Computed values

SrPdCu4 (space group P-6m2, #187), -0.75% biaxial strain in the (0001) plane by AM05 (remark: doubtful: the k-mesh, or the interpolation on it, may be too coarse) → density of states N(E) averaged over approximately E_F ± 0.2 eV 0.290 states/eV per atom
SrTaO3 (space group I4/mcm, #140) by PBEsol → density of states N(E) averaged over approximately E_F ± 0.2 eV 0.235 states/eV per atom
Nb3Ru (space group Cmcm, #63), +1% biaxial strain in the (001) plane by WC → density of states N(E) averaged over approximately E_F ± 0.2 eV 0.615 states/eV per atom
Ru4GaGe3 (space group R3, #146) by r²SCAN → density of states N(E) averaged over approximately E_F ± 0.2 eV 0.448 states/eV per atom
Sn3S3Se2Te (space group P3m1, #156) by LDA (remark: doubtful: the average over energy may be far from the value at the Fermi level itself, and can even change the other way) → density of states N(E) averaged over approximately E_F ± 0.2 eV 0.154 states/eV per atom
Ta4VTi5 (space group P4/mmm, #123), on the lattice of Ta4VMn5 by r2SCAN+rVV10 → density of states N(E) averaged over approximately E_F ± 0.2 eV 1.409 states/eV per atom
SnTe (space group Pnma, #62), +3.6% shear strain between [010] and [001] by rev-vdW-DF2 → density of states N(E) averaged over approximately E_F ± 0.2 eV 0.027 states/eV per atom, strain energy 5.034 meV atom⁻¹, shear stress component 1.395 GPa
AgTeS2 (space group Pmn21, #31), +1% biaxial strain in the (010) plane by LDA (remark: doubtful: the average over energy may be far from the value at the Fermi level itself, and can even change the other way) → density of states N(E) averaged over approximately E_F ± 0.2 eV 0.217 states/eV per atom
Cs2Zn2SbP (space group P-6m2, #187), on the lattice of Cs2Zn2AsP by AM05 → density of states N(E) averaged over approximately E_F ± 0.2 eV 0.093 states/eV per atom
HfWZr2Si4 (space group Pmm2, #25) by HISS → density of states N(E) averaged over approximately E_F ± 0.2 eV 0.328 states/eV per atom
Cu4Al3 (space group Immm, #71) by HSE06 (remark: doubtful: it relaxed to a cell whose proportions differ from the given one's by over 8%) → density of states N(E) averaged over approximately E_F ± 0.2 eV 0.129 states/eV per atom
Au2InGa2 (space group P63/mmc, #194), +3% uniaxial strain along [0001], other dimensions held by rev-vdW-DF2 → density of states N(E) averaged over approximately E_F ± 0.2 eV 0.357 states/eV per atom, strain energy 8.521 meV atom⁻¹, stress along the uniaxial loading direction (positive for tension) 3.998 GPa